Simulation summary

Calculations on aqueous-phase Ga–O bond scission by HF + H$_{3}$O⁺ in the Ga$_{2}$O$_{3}$ model cluster Ga(OH)$_{2}$(H$_{2}$O)-OGa(OH)$_{2}$(H$_{2}$O) (extra explicit H2O: 3, etchant: 1 mol/L, preassociated, pathway: metal binds incoming ligand first) with r2SCAN-D4/SMD//B3LYP-D4 (remark: this method missed its lab check; includes the metal's uptake of water; the metal may hold too few waters; forms with a further bridge, which can be much lower, were left out) yield a free energy of the pre-reaction complex with respect to the isolated reactants at 25 °C of -60.1 kJ mol⁻¹, a G(TS1) − G(separated reactants) for Ga–F formation at 25 °C of -41.7 kJ mol⁻¹ and a Gibbs free energy of the product complex relative to the separated reactants at 25 °C of -69.7 kJ mol⁻¹. With DFT (r2SCAN), we obtain for a Zn atom (bonded to 4 O; 2.49 Å from the defect) at interstitial H (charge +1; as a hydroxyl; nearest metals Zn at 2.2 Å, Zn at 2.4 Å, Zn at 2.4 Å, Zn at 2.5 Å and Zn at 3.2 Å) in a-In–Ga–Zn–O with cation ratio In:Ga:Zn = 2:1:3 (remark: not checked against measurements; a learned potential made the glass; includes a lasting rearrangement of the glass; without the cell's charged background, about 0.2 eV higher per unit of positive charge; with the core hole its sign may differ) a Zn 1s binding energy shift without final-state effects, relative to the Zn average in the defect-free film of 0.15 eV and a ΔE$_{B}$(Zn 1s, initial state) with respect to the same site in the defect-free cell of 0.28 eV. With DFT (r2SCAN), we obtain for the point defect Sr$_\text{B}$ in cubic BN a strontium Bader net charge at a total defect charge of -1 of 1.30 e. With DFT (PBEsol), we obtain for the layered hexagonal polymorph of BeO with its layers kept planar (no applied stress or strain) (remark: not checked against measurements) an energy relative to the wurtzite phase of 297.5 meV per formula unit.